First-principles data

Task: estimate the DFT (r2SCAN) result for PbSnS3 (space group C2/m, no. 12).
Answer: electron effective mass 0.35 m₀

Q: What does DFT (r2SCAN) give for Sr2In2O5 (space group C2/m, no. 12)?
A: The electron effective mass is 0.29 m₀.

Task: estimate the DFT-PBEsol result for MgZn4SSe4 (space group R3m, no. 160).
Answer: electron effective mass 0.12 m₀

Task: estimate the DFT (r2SCAN) result for CaCu2SiTe4 (space group I-42m) (remark: doubtful).
Answer: electron effective mass 0.58 m₀